Simulation summary

## bare Co(0001), Co atom (bonded to 7 C, and to 2 Co of the surface) of intact adsorbed CoCp(CO)2, coverage 1.19 per nm²
r2SCAN on r2SCAN+rVV10 geometries results
Bader charge on Co in the ground state: 0.54 e
Bader atomic charge q(Co) in the core-hole final state, hole charge counted: 0.41 e
site-resolved Co spin moment in the electronic ground state: 0.27 μB
site-resolved Co spin moment after core-hole creation: 0.16 μB
core-hole-induced increase in the adsorbate's Bader electron count (overestimates CT): 0.98